At the DFT-r2SCAN level, the (001) surface of Zr2Si2TeSe [P4mm] (ending in Se over Zr) shows a workfunction of 4.8 eV.